monoclinic zirconium oxide in P2₁/c, (Ga_{Zr} + C_{O}) complex, charge +3, at a 3-fold site of O, C1 symmetry, local vibrational mode: the 2nd highest of 3 by DFT-r2SCAN → proportion of the vibrational mode's kinetic energy localised on the carbon of the defect 0.57, mode kinetic energy fraction on O at 1.27 Å from the defect C atom (higher value of 2 such neighbors) 0.25, mode kinetic energy fraction on O at 1.27 Å from the defect C atom (lower value of 2 such neighbors) 0.17
CuAu-I ordered InGaAs2 in P-4m2, C on As's site next to Te on As's site, In and Ga in alternate (001) planes (the real alloy is mostly random), charge 0, Cs symmetry, local vibrational mode: the 2nd highest of 3, mainly a stretch of Ga-C by DFT-r2SCAN → proportion of the vibrational mode's kinetic energy localised on the carbon of the defect 0.94, fraction of the mode's kinetic energy on a Ga atom 2.05 Å from the defect's C atom 0.05, tilt of the defect C atom's oscillation direction away from the c-axis 40 °
tetragonal HfSiO₄ (hafnium(IV) silicate) in I4₁/amd, (Va_{Hf} + Si_{Hf}) complex, charge -4, C2 symmetry, local vibrational mode: the 2nd highest of 3 found about its light atoms, in a phonon gap by DFT-r2SCAN → proportion of the vibrational mode's kinetic energy localised on the silicon of the defect 0.25, mode kinetic energy fraction on O at 1.59 Å from the defect Si atom (higher value of 2 such neighbors) 0.10, mode kinetic energy fraction on O at 1.59 Å from the defect Si atom (lower value of 2 such neighbors) 0.10, modal KE fraction (nearby Si, maximum of 4 values) 0.09, fractional contribution of a nearby silicon atom to the kinetic energy of the mode (2nd highest of 4 such contributions) 0.09, fractional contribution of a nearby silicon atom to the kinetic energy of the mode (3rd highest of 4 such contributions) 0.06
hexagonal gallium mononitride, (Beᵢ + As_{N}) complex, charge +2, Cs symmetry, local vibrational mode: the highest of 7 by DFT-r2SCAN (remark: may lie within the host's longitudinal optical band) → proportion of the vibrational mode's kinetic energy localised on the beryllium of the defect 0.48, proportion of the vibrational mode's kinetic energy carried by an N neighbour 1.71 Å away from the Be of the defect (greatest share of 3 such neighbours) 0.07, KE(N)/KE(mode) for N at 1.71 Å from defect Be (2nd highest ratio of 3 such atoms) 0.07, fraction of the mode's kinetic energy on an N atom 1.71 Å from the defect's Be (3rd largest fraction among 3 such atoms) 0.03, tilt of the defect Be atom's oscillation direction away from the c-axis 81 °